First-principles data

| crystal | space group | system | theory | result |
|---|---|---|---|---|
| 1T-SiTe<sub>2</sub> | - | +2% uniaxial strain along [11-20] | rVV10 | lowest optical phonon at the zone centre (negative if imaginary) 75.98 cm⁻¹ |
| Cu<sub>2</sub>In | Cmcm, orthorhombic | at 8 GPa | PET-MAD-S 1.6 (machine-learned potential) | lowest optical phonon at the zone centre (negative if imaginary) 90.78 cm⁻¹ |
| In<sub>4</sub>AlN<sub>2</sub>Sb<sub>3</sub> | R3m, rhombohedral | on the lattice of In4AlN2As3 | r²SCAN | lowest optical phonon at the zone centre (negative if imaginary) -26.37 cm⁻¹ |
| CsBrCl<sub>2</sub> | R-3m, rhombohedral | - | PET-MAD-S 1.6 (machine-learned potential) | lowest optical phonon at the zone centre (negative if imaginary) 56.42 cm⁻¹ |
| Ca<sub>2</sub>LaNbO<sub>6</sub> | R3, rhombohedral | at 4 GPa | r²SCAN | lowest optical phonon at the zone centre (negative if imaginary) 136.7 cm⁻¹; mean electronic relative permittivity 4.191; long-wavelength refractive index (mean over directions) 2.047; birefringence (extraordinary less ordinary index) -0.054 |
| CaGeTe<sub>2</sub> | R-3m, rhombohedral | - | r²SCAN | lowest optical phonon at the zone centre (negative if imaginary) 42.52 cm⁻¹; mean electronic relative permittivity 11.93; long-wavelength refractive index (mean over directions) 3.454 |
| Zr3CuZn2 | P4/mmm | on the lattice of Ti3CuZn2 | MACE-MPA-0 (machine-learned potential) | lowest optical phonon at the zone centre (negative if imaginary) 99.79 cm⁻¹ |
| BeCdSe<sub>2</sub> | Pmc2<sub>1</sub>, orthorhombic | - | PBEsol | lowest optical phonon at the zone centre (negative if imaginary) 41.97 cm⁻¹; mean electronic relative permittivity 6.918; mean lattice thermal conductivity at 300 K 8.893 W/(m K); mean lattice thermal conductivity at 300 K with a single isotope of each element 9.227 W/(m K); long-wavelength refractive index (mean over directions) 2.630 |
| Mg<sub>2</sub>Cd<sub>3</sub>Se<sub>5</sub> | I-4m2, tetragonal | +1% biaxial strain in the (001) plane, other dimensions held | r²SCAN | lowest optical phonon at the zone centre (negative if imaginary) 37.90 cm⁻¹; mean electronic relative permittivity 5.434; long-wavelength refractive index (mean over directions) 2.331 |
| Ti<sub>2</sub>Ni | I4/mcm, tetragonal | - | HSE06 | lowest optical phonon at the zone centre (negative if imaginary) 116.2 cm⁻¹ |
| Zn<sub>2</sub>InNO<sub>2</sub> | Cmc2<sub>1</sub>, orthorhombic | - | PBEsol | lowest optical phonon at the zone centre (negative if imaginary) 85.43 cm⁻¹; mean lattice thermal conductivity at 300 K 22.79 W/(m K); mean lattice thermal conductivity at 300 K with a single isotope of each element 23.89 W/(m K) |
| BaCu<sub>4</sub>As<sub>2</sub> | Cmmm, orthorhombic | on the lattice of BaCu4P2 | PBEsol | lowest optical phonon at the zone centre (negative if imaginary) 56.55 cm⁻¹ |
| SrAuSb | P6<sub>3</sub>/mmc, hexagonal | - | PET-OMat-S (machine-learned potential) | lowest optical phonon at the zone centre (negative if imaginary) 26.59 cm⁻¹ |
| Sr<sub>3</sub>TaVO<sub>8</sub> | R3m, rhombohedral | - | HSE06 | lowest optical phonon at the zone centre (negative if imaginary) -130.5 cm⁻¹ |
| In<sub>4</sub>Al<sub>2</sub>PSb<sub>5</sub> | P3m1, trigonal | -3% biaxial strain in the (0001) plane | PBEsol | lowest optical phonon at the zone centre (negative if imaginary) 21.66 cm⁻¹ |
| BaRhAl<sub>4</sub>Si<sub>2</sub> | P4/mmm, tetragonal | - | HSE06 | lowest optical phonon at the zone centre (negative if imaginary) 106.3 cm⁻¹ |
| V3ZnC2 | P63/mmc | - | PBEsol | lowest optical phonon at the zone centre (negative if imaginary) 72.28 cm⁻¹; resistivity from phonons at 300 K (in the basal plane) 26.92 μΩ cm; resistivity from phonons at 300 K (along c) 61.22 μΩ cm; electron-phonon coupling constant λ 0.278; electrons' mean free path at 300 K 5.748 nm |
| Hf<sub>5</sub>Si | R32, rhombohedral | - | HSE06 | lowest optical phonon at the zone centre (negative if imaginary) 33.69 cm⁻¹ |
| LiAs<sub>3</sub>O<sub>8</sub> | C2/m, monoclinic | - | r²SCAN | lowest optical phonon at the zone centre (negative if imaginary) 39.27 cm⁻¹ |
| Ti<sub>6</sub>InPb | Pm-3, cubic | - | N12 | lowest optical phonon at the zone centre (negative if imaginary) 71.79 cm⁻¹ |
| MgPtAgIn | F-43m, cubic | - | SG4 | lowest optical phonon at the zone centre (negative if imaginary) 86.72 cm⁻¹ |
| CrB-type VB | - | -2.4% uniaxial strain along [010] | AM05 | lowest optical phonon at the zone centre (negative if imaginary) 293.6 cm⁻¹ |
| Al<sub>2</sub>GeSe | I-42d, tetragonal | - | PBEsol | lowest optical phonon at the zone centre (negative if imaginary) 79.06 cm⁻¹; mean lattice thermal conductivity at 300 K 19.48 W/(m K); lattice thermal conductivity across the c axis at 300 K 19.81 W/(m K); lattice thermal conductivity along the c axis at 300 K 18.82 W/(m K); mean lattice thermal conductivity at 300 K with a single isotope of each element 20.40 W/(m K) |
| Ge5Se4Te | I4/mmm | - | PBEsol | lowest optical phonon at the zone centre (negative if imaginary) -86.71 cm⁻¹ |